According to PBEsol, wolframite-type GaTaO4 [P2/c] (+2% biaxial strain in the (010) plane, other dimensions held) has a ⟨σ∥⟩ (tension positive) of 9.136 GPa.

At the PBEsol level, CoPt7 [Fm-3m, No. 225] (+1% (001) biaxial strain) shows a ⟨σ∥⟩ (tension positive) of 3.026 GPa.

According to r²SCAN, In6N4PAs [P3m1, No. 156] (-1% (0001) biaxial strain) has a ⟨σ∥⟩ (tension positive) of -1.887 GPa.

According to r²SCAN, α′-Ga2S3 [Cc, No. 9] (+3.6% (001) biaxial strain) has a ⟨σ∥⟩ (tension positive) of 2.075 GPa.

According to SevenNet-0 (machine-learned potential), SmPt2Zn2 [P4/mmm] (+1.6% biaxial strain in the (110) plane, other dimensions held) (remark: doubtful: it relaxed to a cell whose proportions differ from the given one's by over 8%) has a ⟨σ∥⟩ (tension positive) of 4.315 GPa.

According to PBEsol, Ca3Au2AgTl3 [P-62m, No. 189] (+1.5% (0001) biaxial strain) has a ⟨σ∥⟩ (tension positive) of 1.458 GPa.

According to r²SCAN, β-quartz-type AlPO4 (+2% (0001) biaxial strain) has a ⟨σ∥⟩ (tension positive) of 2.387 GPa.

According to r²SCAN, In4GaAsSb4 [Imm2] (+1.6% biaxial strain in the (001) plane, other dimensions held) has a ⟨σ∥⟩ (tension positive) of 1.562 GPa.

At the PBEsol level, D019 Fe3Ga (+3% (0001) biaxial strain) shows a ⟨σ∥⟩ (tension positive) of 9.372 GPa.

At the rev-vdW-DF2 level, tellurite (TeO2) (-4.5% (001) biaxial strain) shows a ⟨σ∥⟩ (tension positive) of -4.010 GPa.

At the rev-vdW-DF2 level, MgTeMoO6 [P21212, No. 18] (+3% (001) biaxial strain) shows a ⟨σ∥⟩ (tension positive) of 5.570 GPa.

At the PBEsol level, BaNiF6 [R-3m, No. 166] (+3% (0001) biaxial strain) shows a ⟨σ∥⟩ (tension positive) of 2.419 GPa.

At the PBEsol level, BaNiO2 [Cmcm, No. 63] (+1.6% (100) biaxial strain) shows a ⟨σ∥⟩ (tension positive) of 2.829 GPa.

According to PBEsol, YbScRh2Te2 [P-4m2, No. 115] (ε_biax = +1% in the (001) plane, all other strains zero) has a ⟨σ∥⟩ (tension positive) of 2.351 GPa.

According to r²SCAN, Pb4SSe2Te [F222, No. 22] (ε_biax = +3% in the (110) plane, all other strains zero) has a ⟨σ∥⟩ (tension positive) of 3.042 GPa.

According to r²SCAN, Ta2Co2Al [P4/mbm, No. 127] (+3% (001) biaxial strain) has a ⟨σ∥⟩ (tension positive) of 7.693 GPa.